According to PBEsol on HSE06 geometries, the La–Li complex (La_Hf–Li_i) in monoclinic hafnium oxide (charge +2, spin 1, about C1 symmetry, nucleus: O with 3 Hf at 2.11 to 2.26 Å, 1 O at 2.22 Å and 1 Li at 2.26 Å, 2.22 Å from the atom with the most spin) has an isotropic ¹⁷O hyperfine coupling a of -19.6 MHz, an axial ¹⁷O hyperfine coupling b (A∥ = a + 2b) of -28.6 MHz, a quadrupole coupling eQVzz/h of ¹⁷O of -5.76 MHz and a net spin on the atom (in its Voronoi cell) of 0.368 electrons.
At the DFT-HSE06 level, C on O's site next to Ca on Al's site in alpha-Al2O3 in R-3c (charge -1, spin 1, about C1 symmetry, nucleus: O with 4 Al at 1.85 to 2.01 Å, 2.63 Å from the atom with the most spin) shows an isotropic ¹⁷O hyperfine coupling a of -12.4 MHz, an axial ¹⁷O hyperfine coupling b (A∥ = a + 2b) of -4.06 MHz, a quadrupole coupling eQVzz/h of ¹⁷O of 2.67 MHz, a field-gradient asymmetry η of 0.35, a net spin on the atom (in its Voronoi cell) of 0.048 electrons and a net s spin on the atom (in its PAW sphere) of 0.003 electrons.
At the r2SCAN on HSE06 geometries level, the Ti–vacancy complex (Ti_Mg–V_Mg) in periclase (magnesium oxide) (charge +1, spin 1/2, about Cs symmetry, nucleus: O with 6 Mg at 2.08 to 2.15 Å, 2.96 Å from the atom with the most spin) (remark: HSE06, which gave the structure, may spread the hole too far; in a test radical the isotropic part was over 25% off the all-electron value) shows an isotropic ¹⁷O hyperfine coupling a of -2.27 MHz and an axial ¹⁷O hyperfine coupling b (A∥ = a + 2b) of -4.20 MHz.
According to DFT-HSE06, Ga-site Ta in beta-gallium oxide in C2/m (charge +1, spin 1/2, on the Ga site with 6 O at a mean 2.00 Å, about Cs symmetry, nucleus: O with 3 Ga at 1.89 to 2.08 Å and 1 Ta at 2.14 Å, 2.14 Å from the atom with the most spin, mean of 2 alike) (remark: sensitive to the k-mesh) has an isotropic ¹⁷O hyperfine coupling a of -3.42 MHz, an axial ¹⁷O hyperfine coupling b (A∥ = a + 2b) of -2.38 MHz, a quadrupole coupling eQVzz/h of ¹⁷O of -2.44 MHz, a field-gradient asymmetry η of 0.53, a net spin on the atom (in its Voronoi cell) of 0.039 electrons and a net p spin on the atom (in its PAW sphere) of 0.002 electrons.
According to DD-PBE0 on HSE06 geometries, the F–P complex (F_O–P_Si) in zircon-type hafnium silicate (charge +1, spin 1/2, about Cs symmetry, nucleus: O with 1 Si at 1.64 Å and 2 Hf at 2.13 to 2.28 Å, 2.78 Å from the atom with the most spin, mean of 2 alike) (remark: this charge is never the stable one) has an isotropic ¹⁷O hyperfine coupling a of -22.3 MHz, an axial ¹⁷O hyperfine coupling b (A∥ = a + 2b) of -8.19 MHz, a quadrupole coupling eQVzz/h of ¹⁷O of -2.73 MHz and a net spin on the atom (in its Voronoi cell) of 0.053 electrons.
According to DD-PBE0 on HSE06 geometries, Zr-site Ru in monoclinic zirconia in P21/c (charge +1, spin 3/2, about C1 symmetry, nucleus: O with 1 Ru at 2.04 Å and 3 Zr at 2.19 to 2.34 Å, 2.04 Å from the atom with the most spin) has an isotropic ¹⁷O hyperfine coupling a of -3.92 MHz, an axial ¹⁷O hyperfine coupling b (A∥ = a + 2b) of 2.89 MHz, a quadrupole coupling eQVzz/h of ¹⁷O of -3.41 MHz and a net spin on the atom (in its Voronoi cell) of 0.084 electrons.
According to r2SCAN on HSE06 geometries, the Zr–K complex (Zr_Si–K_i) in low quartz (silica) (charge 0, spin 1/2, about C1 symmetry, nucleus: O with 1 Si at 1.58 Å, 1 Zr at 2.03 Å and 1 K at 2.65 Å, 2.03 Å from the atom with the most spin) (remark: this charge is never the stable one; in a test radical the isotropic part was over 25% off the all-electron value) has an isotropic ¹⁷O hyperfine coupling a of -9.06 MHz and an axial ¹⁷O hyperfine coupling b (A∥ = a + 2b) of -3.63 MHz.
At the DFT-HSE06 level, Ti-site Pd in tetragonal strontium titanate (charge -1, spin 1/2, about C1 symmetry, nucleus: O with 1 Ti at 1.93 Å, 1 Pd at 2.00 Å and 4 Sr at 2.65 to 2.83 Å, 2.0 Å from the atom with the most spin) (remark: some of the distortion may be the host's own) shows an isotropic ¹⁷O hyperfine coupling a of -19.9 MHz, an axial ¹⁷O hyperfine coupling b (A∥ = a + 2b) of -3.78 MHz, a quadrupole coupling eQVzz/h of ¹⁷O of -5.86 MHz, a field-gradient asymmetry η of 0.02, a net spin on the atom (in its Voronoi cell) of 0.019 electrons and a net s spin on the atom (in its PAW sphere) of 0.002 electrons.